{"compound": "Cd3Hg3S4Se2", "space_group": "P3m1", "system": "P substituting for Se (next to 4 Cd), 1 in 6", "method": "r2SCAN", "remark": "doubtful: the moment doesn't fit the electron count, so bands are partly filled on this k-mesh", "total magnetic moment per cell [Bohr magnetons]": 0.503, "highest spin moment of any atom [Bohr magnetons]": 0.067}
{"compound": "intermetallic Ag₂In₃Bi", "space_group": "#42", "system": "(1 1 0) slab, slab thickness = 7.4 Å", "method": "r2SCAN", "density of states within about 0.2 eV of the Fermi energy [states/eV per atom]": 0.368}
{"compound": "Ti3PtSe6", "space_group": "R-3", "system": "neutral Pt-on-Ti antisite (site 2 of 2), 30-atom cell, from the pure elements", "method": "r2SCAN", "E_form [eV]": 3.41}
{"compound": "InGa₃Te₃Se", "space_group": "#156", "method": "r²SCAN+D3(BJ)", "theoretical largest energy gap near the Fermi level [eV]": 0.769, "theoretical occupied-unoccupied gap [eV]": 0.769}
{"compound": "intermetallic Y₃PtIn₅", "space_group": "#189", "system": "(10-10) slab, slab thickness = 12.8 Å", "method": "HSEsol", "density of states within about 0.2 eV of the Fermi energy [states/eV per atom]": 0.394}
{"compound": "intermetallic Ir₄Pt₂Al₃Co₃", "space_group": "#139", "method": "PBEsol+DMFT", "largest long-lived d-shell local moment in the paramagnetic state [Bohr magnetons]": 1.081, "maximum equal-time d-shell moment [Bohr magnetons]": 1.697, "quasi-particle mass in units of the bare band mass": 1.938}
{"compound": "strontium iron niobium oxide Sr₂FeNbO₆", "space_group": "#14", "method": "PBEsol", "remark": "not the ground state", "net spin moment [μB/atom]": 0.49}
{"compound": "intermetallic LaCo₂Ga₅", "space_group": "#71", "method": "r2SCAN", "V/N [Å^3/atom]": 16.8}